First-principles data

Compound; System; Method; Molar reaction entropy ΔrS at T = 298 K and p = 1 bar [J/(mol K)]; ZPE contribution to the enthalpy of reaction [kJ/mol]
gas-phase ligand exchange Pt(CH3)2(cod) + SiH3N(CH3)2 → Pt(N(CH3)2)(CH3)(cod) + SiH3CH3; cod: 1,5-cyclooctadiene; ωB97X-D3(BJ); -29.9; 2.3